| Crystal | Symmetry | Case | Method | Remark | Result | expt. |
|---|---|---|---|---|---|---|
| ordered AlAs₀.₅P₀.₅ | P4̄m2, tetragonal | - | PET-OMat-S (machine-learned potential) | - | mean atomic volume 22.2 Å3/atom | - |
| Pd₃PtGe₂Si₂ | Pm, monoclinic | - | PET-OMat-S (machine-learned potential) | - | enthalpy of formation -0.49 eV per atom | - |
| ZnCdIn2Al2O8 | Imm2 | - | r2SCAN | - | enthalpy of formation -2.23 eV per atom | - |
| SbVTe₃Se | - | two-dimensional (2D) nanosheet | PBEsol | - | nearest-neighbor distance averaged over all atoms 2.640 Å; out-of-plane distance between the outermost atoms 3.499 Å; unit-cell parameter a 3.625 Å; lattice parameter b 7.128 Å; mean interatomic distance between selenium and its 3 nearest neighbouring atoms 2.576 Å; mean interatomic distance between tellurium and its 3 nearest neighbouring atoms 2.846 Å | - |
| antifluorite Na2Se | Fm-3m | (110) surface, 14.5 Å film | LDA | - | calculated E_gap 1.87 eV | - |
| beta-tin Si | I41/amd | (001) surface, 12.4 Å film | RPBE | doubtful | N(E) within ~0.2 eV of E_F 0.400 states/eV per atom | - |
| ordered W₀.₅Mo₀.₅Te₂ | P6̄m2, hexagonal | - | rev-vdW-DF2 | - | B_0 40 GPa | - |
| ordered Mg₀.₅Zn₀.₅O | Pmn2₁, orthorhombic | neutral Zn vacancy, biaxially strained by +0.8% in the (001) plane ({0001} in hexagonal notation), cell of 32 atoms | HSE06 | - | calculated largest eigenvalue gap in the neighborhood of the Fermi level 2.640 eV; calculated HOMO-LUMO energy gap ΔE_HL 0.052 eV; total magnetic moment per cell 2 μB; largest single-site spin moment (m_max) 0.434 μB | Mg0.5Zn0.5O (alloy): band gap = 4.5 eV (film, metastable solid solution) |